DFT results

We ran an independent-particle absorption spectrum (r2SCAN, shifted to G0W0's gap) on GaMgF₅ (#20) (gap: G0W0, wavelength: 157, thickness: 500) and found that its theoretical blueshift of the optical absorption onset from the electronic band gap is 0.12 eV, its n(157 nm) is 1.45 and its double refraction for 157 nm light is 0.008. We ran an independent-particle absorption spectrum (r2SCAN, shifted to HSE06's gap) on RhAgS₂ (#11) (gap: HSE06, wavelength: 589, thickness: 500) and found that its theoretical blueshift of the optical absorption onset from the electronic band gap is 0.31 eV, its n(589 nm) is 4.20 and its double refraction for 589 nm light is 0.356. We ran an independent-particle absorption spectrum (r2SCAN, shifted to HSE06's gap) on Al₂CaSe₂S₂ (#66) (gap: HSE06, wavelength: 589, thickness: 500) and found that its theoretical blueshift of the optical absorption onset from the electronic band gap is 0.38 eV, its n(589 nm) is 2.31 and its double refraction for 589 nm light is 0.134. We ran an independent-particle absorption spectrum (r2SCAN, shifted to HSE06's gap) on Ga₂BaGeSe₆ (#1) (gap: HSE06, wavelength: 589, thickness: 500) and found that its theoretical blueshift of the optical absorption onset from the electronic band gap is 0.09 eV, its n(589 nm) is 2.73 and its double refraction for 589 nm light is 0.109.